Crystal; Space group; Functional; Result
Sc2C3N6; #12; PET-OMAD-S (machine-learned potential); "Voigt–Reuss–Hill shear modulus 56.82 GPa; Young's modulus (Voigt–Reuss–Hill average) 147.2 GPa; Poisson's ratio (Hill) 0.295; polycrystalline P-wave velocity 8.143 km s⁻¹; v_t (polycrystal) 4.390 km s⁻¹; Debye temperature from elastic wave velocities 661.0 K"
Sc2RuPd; #123; MACE-MPA-0 (machine-learned potential); "Voigt–Reuss–Hill shear modulus 55.55 GPa; Young's modulus (Voigt–Reuss–Hill average) 145.6 GPa; elastic constant C11 226.0 GPa; elastic constant C12 76.46 GPa; elastic constant C13 86.46 GPa; elastic constant C33 200.9 GPa"
Nb3NiMo4; #123; PET-OMat-S (machine-learned potential); "Voigt–Reuss–Hill shear modulus 62.71 GPa; Young's modulus (Voigt–Reuss–Hill average) 171.2 GPa; elastic constant C11 315.9 GPa; elastic constant C12 168.3 GPa; elastic constant C13 148.7 GPa; elastic constant C33 337.2 GPa"
Hf4PbSiAs6; #121; PET-OMat-S (machine-learned potential); "Voigt–Reuss–Hill shear modulus 48.94 GPa; Young's modulus (Voigt–Reuss–Hill average) 127.3 GPa; elastic constant C11 228.1 GPa; elastic constant C12 27.64 GPa; elastic constant C13 63.56 GPa; elastic constant C33 192.2 GPa"
Ga2AlP2Sb; #156; DFT (PBEsol); "Voigt–Reuss–Hill shear modulus 38.72 GPa; Young's modulus (Voigt–Reuss–Hill average) 98.18 GPa; elastic constant C11 126.6 GPa; elastic constant C12 46.57 GPa; elastic constant C13 36.38 GPa; elastic constant C33 142.6 GPa"
CaSrGaSi; #38; PET-MAD-S 1.6 (machine-learned potential); "Voigt–Reuss–Hill shear modulus 30.39 GPa; Young's modulus (Voigt–Reuss–Hill average) 73.07 GPa; Poisson's ratio (Hill) 0.202; polycrystalline P-wave velocity 4.870 km s⁻¹; v_t (polycrystal) 2.976 km s⁻¹; Debye temperature from elastic wave velocities 325.0 K"
Sr3CdC4N8; #166; PET-OMAD-S (machine-learned potential); "Voigt–Reuss–Hill shear modulus 17.50 GPa; Young's modulus (Voigt–Reuss–Hill average) 48.20 GPa; elastic constant C11 87.42 GPa; elastic constant C12 37.62 GPa; elastic constant C13 53.57 GPa; elastic constant C33 156.9 GPa"
chalcopyrite-type BeSiP2; -; PET-OMAD-S (machine-learned potential); "Voigt–Reuss–Hill shear modulus 62.47 GPa; Young's modulus (Voigt–Reuss–Hill average) 153.3 GPa; elastic constant C11 151.7 GPa; elastic constant C12 62.21 GPa; elastic constant C13 64.28 GPa; elastic constant C33 156.3 GPa"